Crystal; Symmetry; Method; Result
La2Zn3Si6; Cmcm; DFT (r2SCAN); "per-atom electron population of the occupied Si(3p) states 3.1; silicon 3p band centre (filled states only, Fermi level at zero) -3.36 eV"
BaAg2Ga; P63/mmc, no. 194; DFT (r2SCAN); "per-atom electron population of the occupied Ga(4p) states 3.0; gallium 4p band centre (filled states only, Fermi level at zero) -2.08 eV"
FeNb2VSe10; Pm, no. 6; r2SCAN+rVV10; "per-atom electron population of the occupied Fe(3d) states 6.4; iron 3d band centre (filled states only, Fermi level at zero) -3.52 eV; per-atom electron population of the occupied Nb(4d) states 4.0; per-atom electron population of the occupied V(3d) states 3.8; vanadium 3d band centre (filled states only, Fermi level at zero) -2.05 eV; per-atom electron population of the occupied Se(4p) states 4.3"
Ce4Ga2O4S5; P1; DFT (r2SCAN); "per-atom electron population of the occupied Ga(4p) states 1.1; gallium 4p band centre (filled states only, Fermi level at zero) -3.46 eV; per-atom electron population of the occupied O(2p) states 4.6; oxygen 2p band centre (filled states only, Fermi level at zero) -4.22 eV; per-atom electron population of the occupied S(3p) states 4.6; sulfur 3p band centre (filled states only, Fermi level at zero) -2.99 eV"
CsGeH3; Pnma, no. 62; DFT (r2SCAN); "per-atom electron population of the occupied Cs(5p) states 6.0; mean energy of the filled cesium 5p states measured from the valence band edge -8.22 eV; per-atom electron population of the occupied Ge(4s) states 1.5; mean energy of the filled germanium 4s states measured from the valence band edge -6.85 eV; per-atom electron population of the occupied Ge(4p) states 2.8; mean energy of the filled germanium 4p states measured from the valence band edge -2.02 eV"
Ni8Ge2Si; Immm, no. 71; DFT (r2SCAN); "per-atom electron population of the occupied Si(3p) states 3.1; silicon 3p band centre (filled states only, Fermi level at zero) -4.92 eV"
Ba6NiPtAu2; R3; DFT (r2SCAN); "per-atom electron population of the occupied Ba(5p) states 6.0; barium 5p band centre (filled states only, Fermi level at zero) -14.16 eV; per-atom electron population of the occupied Ni(3d) states 9.2; nickel 3d band centre (filled states only, Fermi level at zero) -1.15 eV; per-atom electron population of the occupied Pt(5d) states 9.5; platinum 5d band centre (filled states only, Fermi level at zero) -2.81 eV"
Ba2Zn4GeSi3; P-4m2, no. 115; DFT (r2SCAN); "per-atom electron population of the occupied Ba(5p) states 6.0; barium 5p band centre (filled states only, Fermi level at zero) -13.36 eV; per-atom electron population of the occupied Zn(3d) states 10; zinc 3d band centre (filled states only, Fermi level at zero) -7.50 eV; per-atom electron population of the occupied Ge(4s) states 1.7; germanium 4s band centre (filled states only, Fermi level at zero) -8.22 eV"